First-principles data

With LAK on r2SCAN geometries, we obtain for an O atom (of a hydroxyl; neighbours In at 2.09 Å (which has 5 O), In at 2.14 Å (6 O), In at 2.52 Å (7 O); H at 0.996 Å; 1.0 Å from the defect) at interstitial H (charge +1; as a hydroxyl; nearest metals Zn at 2.5 Å, In at 2.6 Å, In at 2.6 Å, In at 2.7 Å and Ga at 2.9 Å) in a-InGaZnO4 at a low density of 5.53 g/cm³ (remark: such values missed their lab check; a learned potential made the glass) a quadrupole coupling C_Q of ¹⁷O of -4.33 MHz and a field-gradient asymmetry η of 0.75. With LAK on r2SCAN geometries, we obtain for an O atom (bonded to 1 Ga and 3 Zn; 2.86 Å from the defect) at an O vacancy (charge 0; the missing O was bonded to 1 Ga and 2 Zn; nearest metals Ga at 1.5 Å, Zn at 1.6 Å, Zn at 2.0 Å, Ga at 3.1 Å and Zn at 3.6 Å) in amorphous gallium zinc oxide with an atomic Ga:Zn ratio of 1:2 (remark: such values missed their lab check; a learned potential made the glass) a quadrupole coupling C_Q of ¹⁷O of -2.08 MHz. Calculations on an O atom (bonded to 2 In and 2 Zn; 2.51 Å from the defect) at an O vacancy holding two H (charge +2; as one H on metal and a hydroxyl; the missing O was bonded to 1 In, 1 Ga and 2 Zn; nearest metals In at 1.8 Å, Zn at 2.0 Å, Zn at 2.2 Å, Ga at 2.4 Å and Zn at 3.6 Å) in amorphous In-Ga-Zn-O (In:Ga:Zn = 2:1:1) with LAK on r2SCAN geometries (remark: such values missed their lab check; a learned potential made the glass) yield a quadrupole coupling C_Q of ¹⁷O of -2.22 MHz. Calculations on an O atom (bonded to 2 In, 1 Ga and 1 Zn at 1.94 to 2.37 Å) in amorphous In-Ga-Zn oxide (In:Ga:Zn = 1:3:2) (defect-free, quenched sample 4) with r2SCAN with semicore states (remark: such values missed their lab check; a learned potential made the glass) yield a quadrupole coupling C_Q of ¹⁷O of 4.62 MHz.